ωB97M-V//PBE0-D3(BJ) run on gaseous Co(SiCl3)(CO)4 finished: ground-spin-state multiplicity = 1
DD-r2SCAN run on 4H-SiC (space group P63mc), Cl on C's site next to a vacancy of C, on the hexagonal site of C and the hexagonal site of C, net spin 0 μB at charge +1 and 1 μB at charge 0 (remark: such values missed their lab check) finished: Franck–Condon shift dFC in charge state +1, from the geometry of charge state 0 = 0.78 eV, SHR in charge state +1, from the geometry of charge state 0 = 14, effective phonon frequency ħΩ for charge state +1 in the +1/0 configuration coordinate diagram = 53 meV, Franck–Condon shift dFC in charge state 0, from the geometry of charge state +1 = 0.57 eV, SHR in charge state 0, from the geometry of charge state +1 = 11, effective phonon frequency ħΩ for charge state 0 in the +1/0 configuration coordinate diagram = 49 meV
PBEsol ΔSCF on r2SCAN+rVV10 geometries run on O(2×2)/Ru(0001) surface with hcp-site O at 1/4 ML coverage, surface Ru atom (bonded to O and 9 Ru, and to F of the adsorbate; 1.1 Å below the adsorbate-free surface's top heavy atom; one of 2 alike) beside reacted hexafluorobutadiene (split into F (on Ru) and C4F5 (on O and Ru)), adsorbed at an areal density of 0.99/nm² (remark: its lab check passed, but had no case like this; other products may be lower) finished: EB(Ru 3d5/2) (EF = 0, calibrated to one experimental line) = 280.22 eV, Ru 3d5/2 chemical shift referenced to the substrate's own Ru 3d5/2 line = 0.23 eV
LAK on r2SCAN geometries run on InGaZnO4 (amorphous, low density, 5.24 g/cm³), O atom (bonded to 2 Ga and 1 Zn at 1.84 to 2.01 Å), sample 8, generated by quenching, no defect introduced (remark: such values missed their lab check; a learned potential made the glass) finished: ¹⁷O quadrupole coupling constant (C_Q) = -4.67 MHz
r2SCAN+rVV10 run on a single Ir adatom on Cu(111) under 3% of biaxial tension (remark: functionals disagree on its spin) finished: distance to the closest Cu atom at the transition state for the easiest surface hop = 2.36 Å, saddle-point height over the outermost atom of the clean surface, lowest-energy hopping path = 1.71 Å, Bader charge at the transition state for the most favourable hop = -0.40 e, magnitude of the adatom's Hirshfeld spin moment at the transition state of the lowest-barrier hop = 1.32 μB
r2SCAN-D4//PBE0-D3(BJ) run on gas-phase reaction BMe2Cl → BMe2 + Cl (remark: not checked against measurements) finished: DH_298 (bond dissociation enthalpy) = 508.2 kJ mol⁻¹
optB88-vdW//r2SCAN+rVV10 run on amorphous Al2O3 with 7.2 OH per nm², reaction Mo(CO)6 → Mo(CO)5* + CO at a full inhibitor layer of butylphosphonic acid (bound by BuPO3H2 + OH* → PC4H10O3* + H2O; 5.4 per nm²), less one molecule per cell,, 1.11 nm² cell (remark: not checked against measurements; from a constrained structure, not a true saddle; one patch of a glass that a learned potential made; the reference layer relaxed to a lower form; the slab has a lower form) finished: energy of the transition state with respect to the separated reactants = 4.41 eV, activation energy Ea referenced to the adsorbed state = 5.24 eV
RPBE on r2SCAN+rVV10 geometries run on lone zirconium (Zr) atom on free-standing monolayer h-BN with a six-atom vacancy cluster forming one ring (remark: the same calculation in r2SCAN+rVV10 missed its lab check) finished: E_ads at the most favorable site, referenced to the isolated atom, positive for binding = 7.63 eV, relative energy of the deepest site (zero: adatom on pristine sheet) = -7.16 eV
r2SCAN ΔSCF run on a-InGaZnO (In:Ga:Zn = 1:1:2), In atom (neighbours O at 2.07, 2.09, 2.14, 2.19 and 2.24 Å; nearest metal In at 3.04 Å), sample 3, generated by quenching, no defect introduced (remark: not checked against measurements; a learned potential made the glass) finished: In 3d core-level shift (CLS) from the mean In binding energy in the pristine film = 0.15 eV
harmonic transition-state theory on RPBE//rev-vdW-DF2 run on elementary step Al(CH3)3* + ScI3* → Al(CH3)3I* + ScI2* on Al/Sc-terminated Al3Sc(111) (remark: an adsorbate has partly split; the saddle is only one stage's, and another may be higher; a lower minimum than the products' lies just after the saddle; DFT didn't follow the whole path) finished: lg(k_rev/s⁻¹) at 300 °C, site-normalised, unit coverages = 13.1
HSE06 on r2SCAN+rVV10 geometries run on wurtzite-type Al0.75Sc0.25N containing Hf at 6.25% of cation sites and charge-balancing cation vacancies at 2.08% of cation sites, stress-free, single Al32Sc12Hf3N48 special quasirandom structure, collective polarization reversal through the hexagonal-BN-like intermediate (remark: not checked against measurements) finished: polarisation switching barrier = 82.8 meV per formula unit
optB88-vdW//rev-vdW-DF2 run on conversion of adsorbed MoHO2I and adsorbed hydrogen into adsorbed MoO2I and adsorbed H2 on Mo(110) (remark: this method puts whole depositions too far uphill; a bond is so stretched that an adsorbate may be little more than its pieces) finished: reaction energy for separately adsorbed reactants and products = 0.72 eV
HSE06 run on Al2O3-covered 4H-SiC(0001), Al atom (bonded to 4 O at 1.80 to 2.14 Å and 1 C at 2.06 Å; 1.1 Å into the amorphous Al2O3 from the interface at the C face (000-1) of 4H-SiC) in a stack (remark: one small model of the interface) finished: ground-state Al partial charge from intrinsic atomic orbitals = 1.18 e
RPBE//rev-vdW-DF2 run on SiHOCH3* → CH3O* + SiH* on Si-terminated NbSi2(10-12) (remark: not checked against measurements; the surface itself rearranges) finished: reaction energy for separately adsorbed reactants and products = -0.38 eV
r2SCAN+rVV10 run on non-crystalline Si3N4 with surface concentrations [NH2] = 4.3 nm⁻² and [NH] = 4.3 nm⁻², etch step (*N)2(*NH)Si(NH2) + HF(g) + HF(g) → (*N)(*NH)SiF(NH2) + *NH + HF(g) (HF breaking the Si-N back bond (to *N), with a second HF as the proton's relay), Si site with initial Si-N bond lengths of 1.71, 1.71, 1.81 and 1.85 Å, cleavage of the 1.81 Å bond, 1.16 nm² surface cell (remark: this method missed its lab check on barriers; a higher saddle may lie on the way; a lower adsorbed state, with the proton already passed, may exist; a proton is already shared or passed in the adsorbed state; its edge-sharing tetrahedra may be unusually reactive; one patch of a glass that a learned potential made; one site of one small amorphous model; the surface is metastable, as it has a lower form) finished: forward barrier from the adsorbed state = 1.44 eV
optB88-vdW//rev-vdW-DF2 run on OH(ads) on Cl-precovered Rh(111) with an Cl areal density of 7.0 × 10^14 cm⁻², simulation cell of 1.01 nm² in the surface plane (remark: the same calculation in rev-vdW-DF2 missed its lab check on clean surfaces) finished: formation energy ΔEf with respect to gaseous H2O and H2 = 0.53 eV, adsorption energy difference from the bare surface (positive if weaker) = 0.58 eV
PBEsol (partly with r2SCAN force constants) + T-matrix and Boltzmann transport run on rocksalt MgO, Cu-for-Mg substitution, -1 charge state, 1 × 10²⁰ defects per cm³, excluding phonon scattering by free carriers (remark: the same calculation in r2SCAN missed its lab check on dopants that give free carriers) finished: κL (300 K, defect mass perturbation only) = 46.3 W m-1 K-1
harmonic transition-state theory on r2SCAN+rVV10//rev-vdW-DF2 run on step in which adsorbed TiF4 and adsorbed AlCl2 react to give adsorbed AlCl2F and adsorbed TiF3 on Al-terminated Al3Ti(110) (remark: the same calculation in rev-vdW-DF2 missed its lab check on barriers) finished: log10 of the forward rate constant in s⁻¹ at 200 °C, per site at unit coverages = 6.3, log10 of the forward rate constant in s⁻¹ at 300 °C, per site at unit coverages = 7.4, log10 of the forward rate constant in s⁻¹ at 400 °C, per site at unit coverages = 8.2
HSE06 run on cubic perovskite SrTiO3, Co-for-Ti substitution finished: minimum Co–O interatomic distance in charge state 0 = 1.88 Å, Co displacement from the ideal lattice site, charge state 0 = 0.00 Å, minimum Co–O interatomic distance in charge state -1 = 1.94 Å, Co displacement from the ideal lattice site, charge state -1 = 0.00 Å, minimum Co–O interatomic distance in charge state -2 = 2.03 Å, Co displacement from the ideal lattice site, charge state -2 = 0.00 Å
RPBE//rev-vdW-DF2 run on Al(CH3)2F adsorbed on the Al-terminated Al3Ta(110) surface (remark: the same calculation in rev-vdW-DF2 missed its lab check) finished: adsorption energy, with more negative values meaning stronger binding = -0.77 eV, ΔEf [Al(s), CH4(g), HF(g), H2(g) reference] = -0.73 eV
HISS run on O-vacancy defect near the interface of an amorphous Al2O3 film on amorphous InGaZnO4, d = 1.5 Å from interface 1 into a-InGaZnO4, first shell 1 Ga / 2 In (remark: one site in one model; a metastable level in HSE06; the glass itself may hold the carrier; a nearby site is lower; a lower state of another sort isn't counted; the carrier is trapped on other atoms nearby; a lower structure may be missing; the same calculation in HSE06 missed its lab check) finished: E(+2/+1) − EV, with EV of amorphous InGaZnO4 = 3.46 eV
r²SCAN run on monoclinic HfO2, Ti interstitial, spin magnetic moments of 0 and 1 μB in charge states +2 and +1, respectively (remark: the spin is unsure; this method missed its lab check) finished: ε(2+/+) − Ev = 3.31 eV, Ec − ε(2+/+) = 1.28 eV
HSE06 run on tetragonal P42/nmc phase of HfO2 with Y (3.12% of cation sites) and Gd (3.12% of cation sites), charge-balanced by vacancies on 1.56% of the O sublattice, no applied stress, one SQS realization with cell contents Hf30YGdO63 (remark: the same calculation in r2SCAN+rVV10 missed its lab check; the tetragonal cell is distorted, and is tetragonal only on average; functionals disagree widely) finished: average low-frequency dielectric constant at constant strain = 38.2, smallest principal static relative permittivity, strain-clamped = 20.8, intermediate principal low-frequency dielectric constant at constant strain, ionic plus electronic = 39.5, largest principal static relative permittivity ε^S = 54.4
r²SCAN run on vacancy-compensated Mn-doped Pca2₁ ZrO2, Mn on 9.38% of cation sites and vacancies on 4.69% of O sites, no applied stress, one SQS realization with cell contents Zr29Mn3O61 (remark: not checked against measurements; a more distorted form of the stress-free polar phase is lower) finished: B_VRH = 182 GPa, shear modulus G (VRH) = 82 GPa